Hf<sub>2</sub>ZrMn (space group Cmcm) / DFT-r2SCAN / density of states at the Fermi level with spin-orbit coupling: 0.72 per eV per atom / SOC-corrected cohesive energy: 5.21 eV atom⁻¹
In<sub>3</sub>Bi (space group Immm) / r2SCAN+rVV10 / density of states at the Fermi level with spin-orbit coupling: 0.54 per eV per atom